DFT results

Crystal, Symmetry, System, Method, Remark, Result
rhombohedral ordered Ga0.25Sc0.75N, R-3m, -, DD-RSH-CAM, -, calculated band gap 1.73 eV
MgLi2SnSSe3, Cm, -, PET-OMat-S (machine-learned potential), -, volume 25.2 Å³ per atom
LiCaP, P4/nmm, -, GGA-PBEsol, -, energy of formation -1.04 eV per atom
rhombohedral RbReCl6, R-3, -0.5% biaxial strain in the (10-10) plane, r²SCAN, -, calculated band gap 0.00 eV
orthorhombic SrCaSb2O4Cl2, Amm2, -, HSE, without LO-TO splitting, top optical phonon 623 cm⁻¹
rhombohedral Ba2AuP, R-3m, -, GGA-PBEsol, without LO-TO splitting, top optical phonon 193 cm⁻¹
rhombohedral ordered In0.2Ga0.8P, R3m, -1% uniaxial strain along [0001], HSE, -, calculated band gap 1.96 eV
orthorhombic Cu2ZnSiS2Se2, Fmm2, -, GGA-PBEsol, -, mean electron mass 0.14 electron masses